Calculated properties

CoNiAl2 in Cm by DFT (r2SCAN) => electron-phonon coupling constant λ 0.243, electrons' mean free path at 300 K 9.692 nm
TiMo3CN in Imm2 by DFT (r2SCAN) => electron-phonon coupling constant λ 0.583, electrons' mean free path at 300 K 3.640 nm
LaSrMg4 in F-43m, #216 by DFT (r2SCAN) => electron-phonon coupling constant λ 0.302, electrons' mean free path at 300 K 6.522 nm
Ba2ZrNbO6 in Fm-3m, #225, at 4 GPa by DFT-PBEsol => electron-phonon coupling constant λ 0.175, electrons' mean free path at 300 K 16.57 nm
Y2Si in Cmcm by DFT-PBEsol (remark: doubtful) => electron-phonon coupling constant λ 0.260, electrons' mean free path at 300 K 4.637 nm
TaW3B4 in Pmm2, #25 by DFT (r2SCAN) => electron-phonon coupling constant λ 0.520, electrons' mean free path at 300 K 7.689 nm
TaV2Mo3 in Cmmm, #65 by DFT (r2SCAN) => electron-phonon coupling constant λ 0.329, electrons' mean free path at 300 K 11.20 nm
ordered RuGa0.5Al0.5 in Fm-3m, #225, on the lattice of Co2GaAl by DFT (r2SCAN) => electron-phonon coupling constant λ 0.305, electrons' mean free path at 300 K 11.15 nm
W2C in Pnnm, #58 by DFT-PBEsol => electron-phonon coupling constant λ 0.689, electrons' mean free path at 300 K 4.339 nm
Cu3Ge in Pm-3m, #221 by DFT-PBEsol => electron-phonon coupling constant λ 0.320, electrons' mean free path at 300 K 12.82 nm
Lu2AlSi2 in Immm, #71 by DFT-PBEsol => electron-phonon coupling constant λ 0.355, electrons' mean free path at 300 K 7.887 nm
Zr3In in Pm-3n, #223 by DFT (r2SCAN) => electron-phonon coupling constant λ 0.586, electrons' mean free path at 300 K 2.939 nm
Zr2Rh6B in Fm-3m, #225 by DFT (r2SCAN) => electron-phonon coupling constant λ 0.325, electrons' mean free path at 300 K 8.195 nm
CaAl3Ge in Cm, #8, on the lattice of CaGa3Ge by DFT (r2SCAN) => electron-phonon coupling constant λ 0.525, electrons' mean free path at 300 K 6.428 nm
Ru2IrNi2Al5 in P4mm, #99, -1.5% uniaxial strain along [100] by DFT (r2SCAN) => electron-phonon coupling constant λ 0.255, electrons' mean free path at 300 K 13.86 nm
Li2AuGa in F-43m, #216 by DFT-PBEsol => electron-phonon coupling constant λ 0.446, electrons' mean free path at 300 K 10.91 nm
Nb3Ir2NiZnAl2 in Amm2, #38 by DFT-PBEsol (remark: doubtful) => electron-phonon coupling constant λ 0.506
Ba2In3Sn in Cm, on the lattice of Sr2In3Sn by DFT-PBEsol => electron-phonon coupling constant λ 0.533, electrons' mean free path at 300 K 4.329 nm
TiMoGe4 in Cmmm, #65 by DFT (r2SCAN) => electron-phonon coupling constant λ 0.360, electrons' mean free path at 300 K 8.071 nm
La2CuAl3 in Cm by DFT-PBEsol (remark: doubtful) => electron-phonon coupling constant λ 0.252, electrons' mean free path at 300 K 8.629 nm
ScTiIr2 in Cmmm, #65, on the lattice of ScHfIr2 by DFT-PBEsol => electron-phonon coupling constant λ 0.741, electrons' mean free path at 300 K 5.421 nm
TiPtCu2 in Cmcm, #63 by DFT (r2SCAN) => electron-phonon coupling constant λ 0.497, electrons' mean free path at 300 K 3.121 nm
Ca2Pd2In in Immm, #71, on the lattice of Ca2Pd2Ag by DFT (r2SCAN) => electron-phonon coupling constant λ 0.301, electrons' mean free path at 300 K 10.26 nm
AgCuSb in F-43m by DFT (r2SCAN) => electron-phonon coupling constant λ 0.351, electrons' mean free path at 300 K 12.31 nm
LuAlSi in Cmcm, #63 by DFT (r2SCAN) => electron-phonon coupling constant λ 0.269, electrons' mean free path at 300 K 14.32 nm
TiNb2 in Fd-3m, #227 by DFT-PBEsol (remark: doubtful) => electron-phonon coupling constant λ 1.375, electrons' mean free path at 300 K 0.946 nm
TaAu3Al2 in P4/mmm, #123 by DFT-PBEsol (remark: doubtful) => electron-phonon coupling constant λ 0.539
Au2Ag2In in C2/m by DFT (r2SCAN) => electron-phonon coupling constant λ 0.360, electrons' mean free path at 300 K 15.53 nm
LaYPdGa in Amm2 by DFT (r2SCAN) => electron-phonon coupling constant λ 0.596, electrons' mean free path at 300 K 2.932 nm
Ti3Ni in P4/mmm by DFT-PBEsol (remark: doubtful) => electron-phonon coupling constant λ 0.540
trigonal BaSi2 in P-3m1, #164, -0.8% uniaxial strain along [11-20] by DFT-PBEsol => electron-phonon coupling constant λ 0.412, electrons' mean free path at 300 K 8.005 nm
TiMoN2 in Amm2, #38, on the lattice of WMoN2 by DFT-PBEsol (remark: doubtful) => electron-phonon coupling constant λ 0.115, electrons' mean free path at 300 K 13.59 nm